We ran DFT-LDA on Co1 Cu1 Ir1 W1 (space group No. 216) (under an applied pressure of 6 GPa) and found that its net magnetic moment is 0.2 μB/atom. We ran BEEF-vdW on Hf2 Mo1 Se8 Zr1 (space group No. 12) and found that its net magnetic moment is 0.1 μB/atom. We ran r²SCAN on Cu1 Ru1 Zn2 (space group No. 131) and found that its net magnetic moment is 0.1 μB/atom. When O6 U1 Zr2 (space group No. 12) is calculated with PBEsol+SOC, the net magnetic moment is 0.2 μB/atom. When Fe7Co2Al3 (space group Immm) (Immm order with 67% unlike pairs) is calculated with HSE, the net magnetic moment is 1.9 μB/atom. When Cr1 S1 Se1 (space group No. 156) is calculated with rev-vdW-DF2, the net magnetic moment is 0.7 μB/atom. We ran r²SCAN on Mn7Ge (space group Fm-3m) and found that its net magnetic moment is 3.3 μB/atom. When InFeB2O6 (space group R-3) (spins parallel) is calculated with r²SCAN, the net magnetic moment is 0.5 μB/atom. When Ag1 Eu1 Pt4 (space group No. 216) is calculated with PBEsol+SOC (remark: not the ground state), the net magnetic moment is 1.1 μB/atom. We ran HSE on As1 Cd1 Gd1 O1 (space group No. 129) ((001)-plane biaxial strain: -1.6%) and found that its net magnetic moment is 1.8 μB/atom. When GdZnSi (space group P-6m2) is calculated with WC, the net magnetic moment is 2.4 μB/atom. When Co1 Ta1 (space group No. 221) is calculated with r²SCAN (remark: not the ground state), the net magnetic moment is 0.9 μB/atom. We ran GGA-PBEsol on Co3 Ni3 Pd1 Pt1 (space group No. 69) and found that its net magnetic moment is 1.0 μB/atom. We ran HSE on Cs2ReF2I4 (space group I4/mmm) and found that its net magnetic moment is 0.3 μB/atom. When Ca1 Cu4 Eu1 Mg4 (space group No. 2) is calculated with GGA-PBEsol, the net magnetic moment is 0.7 μB/atom. We ran WC on Gd2BiO2 (space group I4/mmm) and found that its net magnetic moment is 2.8 μB/atom. We ran GGA-PBEsol on infinite-layer LaNiO2 and found that its net magnetic moment is 0.0 μB/atom. We ran r²SCAN on Mn7 O12 Sr1 (space group No. 204) (-3% biaxial (001) strain at constant perpendicular cell length) (remark: doubtful: two programs disagree under PBEsol) and found that its net magnetic moment is 1.4 μB/atom. We ran GGA-PBEsol on Mn1 Ni1 Pd6 S8 (space group No. 10) (+1% strain along [100], no Poisson relaxation) and found that its net magnetic moment is 0.2 μB/atom. Experimentally, unstrained TlNiF3 (6H, P63/mmc) has a saturation moment per atom of 0.084 μB (77 K). When cubic perovskite TlNiF3 (space group Pm-3m) (+2% biaxial strain in the (110) plane) is calculated with HSE, the net magnetic moment is 0.0 μB/atom. When MnB4 (manganese tetraboride) (space group No. 58) ((100)-plane biaxial strain: +2%) is calculated with MS0, the net magnetic moment is 0.1 μB/atom. When rutile nickel difluoride is calculated with WC, the net magnetic moment is 0.0 μB/atom. We ran HSE on Au3 Co3 Fe1 (space group No. 8) (+3% strain along [100], no Poisson relaxation) (remark: doubtful: the cells may be in different spin or electronic states, so their differences needn't come from the stated change) and found that its net magnetic moment is 1.4 μB/atom. When MgMnRh2 (space group R-3m) is calculated with HSEsol, the net magnetic moment is 0.0 μB/atom.